Simulation summary

According to r²SCAN, Ga substituting for Sn in vacancy-ordered double perovskite Rb2SnCl6 (space group Fm-3m) (1 in 4) has a net spin magnetisation per cell of 1 μ_B and a maximum spin magnetic moment on a single atom of 0.106 μ_B.
According to RPBE, a cadmium substitutional on sodium (CdNa) (4-fold site) in Na₆PbO₅ (space group I4mm) (16.7% Cd-doped) (remark: doubtful) has a net spin magnetisation per cell of 0.405 μ_B and a maximum spin magnetic moment on a single atom of 0.088 μ_B.
According to PBE, an oxygen substitutional on nitrogen (ON) in Ga₄NPAs₂ (space group I4̄) (1 out of 4) (remark: doubtful) has a net spin magnetisation per cell of 0.001 μ_B and a maximum spin magnetic moment on a single atom of 0.000 μ_B.
According to revPBE, a lead substitutional on scandium (PbSc) in ScPO₄ (space group I4̄) (1 out of 4) has a net spin magnetisation per cell of 1 μ_B and a maximum spin magnetic moment on a single atom of 0.149 μ_B.
According to HSE06, a hydrogen substitutional on oxygen (HO) (next to 6 Mg) in LiMg₆MnO₈ (space group P4/mmm) (1 out of 16) has a net spin magnetisation per cell of 9 μ_B and a maximum spin magnetic moment on a single atom of 3.788 μ_B.
According to optB88-vdW, In substituting for Si in HfSiC2 (space group R3m) (1 in 7) (remark: doubtful) has a net spin magnetisation per cell of 0.001 μ_B and a maximum spin magnetic moment on a single atom of 0.000 μ_B.
According to r²SCAN, N substituting for O in calcite-type InBO3 (space group R-3c) (4.17% N) has a net spin magnetisation per cell of 1 μ_B.
At the PBE+D3(BJ) level, a neutral zinc vacancy (VZn) in ZnO (space group Immm) (biaxially strained by -1% in the (110) plane, cell of 32 atoms) (remark: doubtful: the moment doesn't fit the electron count, so bands are partly filled on this k-mesh) shows a net spin magnetisation per cell of 1.894 μ_B and a maximum spin magnetic moment on a single atom of 0.112 μ_B.
According to PBEsol+D3(BJ), Bi substituting for Ge in GeSi2O6 (space group C2) (1 in 4) has a net spin magnetisation per cell of 1 μ_B and a maximum spin magnetic moment on a single atom of 0.140 μ_B.
At the r²SCAN level, a neutral Zn vacancy (site 1 of 3) in MgZnO2 (space group P3m1) (48-atom cell) shows a net spin magnetisation per cell of 1.981 μ_B and a maximum spin magnetic moment on a single atom of 0.192 μ_B.
According to revPBE, As substituting for Te in Pb2STe (space group R-3m) (14.3% As) (remark: doubtful) has a net spin magnetisation per cell of 0.000 μ_B and a maximum spin magnetic moment on a single atom of 0.000 μ_B.
According to PBE, a neutral Ga-on-As antisite in CuAu-ordered Ga2PAs (space group P-4m2) (32-atom cell) (remark: doubtful: the moment doesn't fit the electron count, so bands are partly filled on this k-mesh) has a net spin magnetisation per cell of 0.866 μ_B and a maximum spin magnetic moment on a single atom of 0.099 μ_B.
According to PBE, a neutral indium vacancy (VIn) in ScInAl₂O₆ (space group R3) (40 atoms per supercell) has a net spin magnetisation per cell of 2.998 μ_B and a maximum spin magnetic moment on a single atom of 0.439 μ_B.
At the PBEsol level, an arsenic substitutional on sulfur (AsS) (site 3 of 3) in Mg₈S₃Se₅ (space group R3m) (11.1% As-doped) shows a net spin magnetisation per cell of 1 μ_B and a maximum spin magnetic moment on a single atom of 0.303 μ_B.
At the PBEsol level, a gallium substitutional on zinc (GaZn) (site 2 of 2) in 4H-ZnS ((0001)-oriented, in-plane biaxial strain of +1.6%, 1 of 16 sites doped) (remark: doubtful: the moment doesn't fit the electron count, so bands are partly filled on this k-mesh) shows a net spin magnetisation per cell of 0.669 μ_B and a maximum spin magnetic moment on a single atom of 0.188 μ_B.
At the PBE level, a neutral In vacancy (next to 1 In and 3 S) in a sheet of In2SeS (36-atom cell) shows a net spin magnetisation per cell of 1 μ_B and a maximum spin magnetic moment on a single atom of 0.109 μ_B.
At the PBEsol level, a nitrogen substitutional on oxygen (NO) (next to 2 Ca and 2 Zn) in CaZn₃O₄ (space group Amm2) (12.5% N-doped) shows a net spin magnetisation per cell of 1 μ_B and a maximum spin magnetic moment on a single atom of 0.571 μ_B.
According to PBEsol, F substituting for O (site 2 of 3) in TiGe3O8 (space group Cmmm) (1 in 16) (remark: doubtful) has a net spin magnetisation per cell of 0.969 μ_B and a maximum spin magnetic moment on a single atom of 0.336 μ_B.
According to PBEsol, a nitrogen substitutional on oxygen (NO) (next to 1 Ti) in Ba₂SnTiO₆ (space group Amm2) (1 out of 18) has a net spin magnetisation per cell of 1 μ_B and a maximum spin magnetic moment on a single atom of 0.550 μ_B.
According to PBE, a gold substitutional on zinc (AuZn) in tetragonal ZnF₂ (1 out of 8) has a net spin magnetisation per cell of 1 μ_B and a maximum spin magnetic moment on a single atom of 0.628 μ_B.
At the r²SCAN level, a zinc substitutional on indium (ZnIn) (site 1 of 2) in In₂GaN₃ (space group P3m1) (1 out of 8) (remark: doubtful) shows a net spin magnetisation per cell of 0.206 μ_B and a maximum spin magnetic moment on a single atom of 0.034 μ_B.
According to PBE+D3, a neutral silicon vacancy (VSi) (site 2 of 3) in a sheet of Si₃H (32 atoms per supercell) (remark: doubtful) has a net spin magnetisation per cell of 0.143 μ_B and a maximum spin magnetic moment on a single atom of 0.009 μ_B.
According to PBE, a silicon substitutional on phosphorus (SiP) in yavapaiite-type BaSnP₂O₈ (25% Si-doped) has a net spin magnetisation per cell of 0.959 μ_B and a maximum spin magnetic moment on a single atom of 0.255 μ_B.
According to PBEsol, a neutral interstitial fluorine atom (Fᵢ) in Zr₃Si₃N₈ (space group R3) (28 atoms per supercell) has a net spin magnetisation per cell of 1 μ_B and a maximum spin magnetic moment on a single atom of 0.197 μ_B.